Simulation summary

InHf₂TaO₈ in C2/c, #15
functional: DFT (r2SCAN)
volume per atom: 12.2 Å³ per atom

Al-doped 4H-SiC (N_Al = 10^17 cm⁻³, T_growth = 1600 °C, anion share = 1)
functional: VASP (PBEsol)
log10 of the hole concentration in cm⁻³: 16.73
log10 of the compensating charge concentration in cm⁻³: 12.16
supersaturation of the dopant: -1.61 eV